rhombohedral Sn₄Ni₂Co [#166], zinc dopant on a nickel site (Zn(Ni)), site fraction 1/8; DFT-PBEsol; density of electronic states g(E) within roughly 0.4 eV on either side of the Fermi level 0.538 states/eV per atom
rhombohedral Ga₆AsSb₅ [#146], silicon dopant on a gallium site (Si(Ga)) (site 4 of 4), site fraction 1/12; r2SCAN+rVV10; substitution energy 1.5 eV
tetragonal Rh₂TaHf₃ [#123], (110) surface plane, 4.6 Å thick film; PET-MAD-S 1.6 (machine-learned potential); surface formation energy 1.9 J m-2
trigonal Mn₂GeI₆ [#162], sheet, 1 monolayer; LDA (VWN) (remark: not the ground state); largest atomic spin magnetic moment 4.430 μ_B